First-principles data

formula, space group, case, method, remark, result
corundum vanadium sesquioxide, #167, ε_biax = -1% in the (11-20) plane, r²SCAN, -, net spin moment 0.80 μ_B/atom
tetragonal GaAl2BN4, #82, -, PET-OMat-S (machine-learned potential), -, G_VRH 146.0 GPa; Hill-averaged Young's modulus 357.4 GPa; second-order elastic constant C11 350.2 GPa; second-order elastic constant C12 149.4 GPa; second-order elastic constant C13 153.2 GPa; second-order elastic constant C33 331.8 GPa
rhombohedral RbClF6, #166, -, PET-MAD-S 1.6 (machine-learned potential), -, average volume per atom 15.5 Å^3/atom
rhombohedral InGa2BP4, #160, ε_biax = -0.5% in the (0001) plane, evGW0@r2SCAN, -, theoretical band gap 0.99 eV
trigonal Be2CdZnS4, #156, -, MACE-MPA-0 (machine-learned potential), -, G_VRH 31.99 GPa; Hill-averaged Young's modulus 83.46 GPa; second-order elastic constant C11 106.6 GPa; second-order elastic constant C12 44.97 GPa; second-order elastic constant C13 44.68 GPa; second-order elastic constant C33 170.4 GPa
monoclinic HgSc2Se2Te2, #5, -, r2SCAN0, -, theoretical band gap 2.61 eV
tetragonal VCr2, #139, -, TM, -, heat of formation -0.06 eV per atom
orthorhombic ZnGa2SnN4, #25, -, PBE0, -, theoretical band gap 1.79 eV
rhombohedral strontium uranate (SrUO4), #166, -, PBEsol+U, -, average volume per atom 13.5 Å^3/atom
hexagonal WVC2, #174, -, HSE03, -, mean density of states in a window of roughly ±0.4 eV centred on E_F 0.268 states/eV per atom
YPt3P, P4mm, -3% biaxial strain in the (001) plane, r²SCAN, without LO-TO splitting, ω_max(Γ) 449 cm-1
orthorhombic ZrTiGe2O8, #71, at p = 2.5 GPa, r²SCAN, -, average volume per atom 10.4 Å^3/atom